Computed values

compound	space group	system	method	atomic volume [Å³/atom]
Zn2SnTe2Se2	P2	under 4 GPa pressure	HISS	26.4
GdSiO	C2/m	-	SevenNet-l3i5 (machine-learned potential)	17.4
ordered Mg0.25Cd0.75O	P-43m	-	r²SCAN	15.0
Zn6Se5Te	P3m1	-	r2SCAN+rVV10	23.4
Cd2AlNO2	Cmc21	-	SevenNet-l3i5 (machine-learned potential)	14.4
Hf4CN3	I4/mmm	-	AM05	11.5
IrAl2	P-62m	-	MACE-MPA-0 (machine-learned potential)	14.6
PbSn2ZnS4	Cm	-	PBEsol0+SOC	24.4
K2SnPbF6	Pm	-	PET-MAD-S 1.6+D3(BJ) (machine-learned potential)	19.7
W3NbC4	Cmm2	-	rVV10	11.0
TaNbWCu	P4mm	-	optB88-vdW	16.1
Hg3PtSn8	Pm-3m	-	SevenNet-l3i5 (machine-learned potential)	29.5
MgGaAlSeS2Te	P1	biaxially strained by +1.6% in the (001) plane	HSE	25.9
Ir2AlSi	Fm-3m	-	GGA-PBEsol	13.3
ordered GaAs0.5P0.5	Cm	-	r²SCAN	21.5
Na2ZrBr6	Fm-3m	-	PET-OMat-S (machine-learned potential)	33.5